Simulation summary

orthorhombic In2W3O12 [Pbcn, orthorhombic] by r²SCAN -> electron density-of-states effective mass 7.7 m0, effective density of states in the conduction band at 300 K 5.4e+20 per cm³, energy difference between the first and second conduction bands 0.00 eV, hole eff. mass 8.9 m0, hole DOS effective mass 6.1 m0, effective density of states at the valence band edge at 300 K 3.8e+20 per cm³
triclinic C30H36Br2N2O4 [P-1, triclinic] by r²SCAN+rVV10 -> Vzz at the N nucleus -6.19 ×10²¹ V/m², electric field gradient asymmetry η at the nitrogen nucleus 0.07, N quadrupolar coupling constant CQ (absolute value) 3.06 MHz, highest N NQR frequency 2.35 MHz, Vzz at the Br nucleus 79.7 ×10²¹ V/m², electric field gradient asymmetry η at the bromine nucleus 0.29